We ran PBEsol on Na3Hg (Fm-3m) (at 6 GPa) and found that its mean density of states in a window of roughly ±0.2 eV centred on E$_F$ is 0.382 states/eV per atom and its mean Fermi velocity ⟨v$_F$⟩ is 8.370 10⁵ m/s. When 1T-TaSe2 (P-3m1) is calculated with LDA (VWN), the mean density of states in a window of roughly ±0.2 eV centred on E$_F$ is 0.518 states/eV per atom and the mean Fermi velocity ⟨v$_F$⟩ is 5.313 10⁵ m/s. We ran PBEsol on Ge$_2$NiPt (Pmn2$_1$, orthorhombic) ((001) plane strained biaxially by +0.5%) and found that its mean density of states in a window of roughly ±0.2 eV centred on E$_F$ is 0.312 states/eV per atom, its strain energy is 0.375 meV per atom and its mean in-plane stress σ$_∥$ (positive = tensile) is 1.044 GPa. We ran PBE on ruthenium metal (Im-3m, cubic) and found that its mean density of states in a window of roughly ±0.2 eV centred on E$_F$ is 1.876 states/eV per atom and its mean Fermi velocity ⟨v$_F$⟩ is 3.810 10⁵ m/s.